First-principles data

Task: estimate the r2SCAN meta-GGA result for Pt2Ge in No. 225.
Answer: ρ 15.50 g/cm3, energy relative to the most stable decomposition products 33 meV per atom, crystal binding energy relative to isolated atoms 5.47 eV per atom and electronic density of states at the Fermi level N(EF) 0.71 per eV per atom

Q: What does G₀W₀@r²SCAN give for InGa3SeS3 in No. 156 (start: r²SCAN)?
A: The minimum direct G0W0 band gap (r2SCAN starting point) is 2.18 eV and the difference between the direct and fundamental band gaps (G0W0 from r2SCAN) is 0.00 eV.

Q: What does r2SCAN meta-GGA give for DyCu2S2I in No. 164?
A: The volume is 23.8 Å³/atom.

Task: estimate the a calculation of effective masses (r²SCAN on HSE06's structure, without spin-orbit coupling) result for K2Cd2O3 in No. 14.
Answer: lowest hole effective mass in any crystal direction 1.21 m_0, highest hole effective mass in any crystal direction 3.64 m_0, energy separation between the highest and second-highest valence bands at the VBM k-point 0.03 eV, minimum CB to CB+1 separation ΔE_min around the CBM 3.67 eV, minimum splitting between the top two valence bands near the VBM 0.00 eV and magnitude of the exchange splitting of the conduction band edge 0.00 eV

Q: What does r²SCAN+rVV10 give for LaIBr2 in No. 63?
A: The volume is 32.4 Å³/atom.

Q: What does GGA-PBEsol give for LiNiZn in Imm2?
A: The ρ is 6.17 g/cm3 and the electronic density of states at the Fermi level N(EF) is 0.37 per eV per atom.

Measurements on Cs2PbI2Cl2 (I4/mmm) find an optical gap of 3.01 eV (diffuse reflectance).
Q: What does HSE06 hybrid DFT give for Ruddlesden–Popper Cs2PbI2Cl2?
A: The theoretical minimum direct band gap is 3.10 eV.

Q: What does r²SCAN+D4 give for Zr(CN2)2 in Pbcn?
A: The min. optical phonon freq. is 64 1/cm, the maximum phonon frequency ω_max at Γ (with NAC) is 2299 1/cm, the combined spectral width of the hyperbolic regions is 465 1/cm and the ω_min of the polar optical modes is 121 1/cm.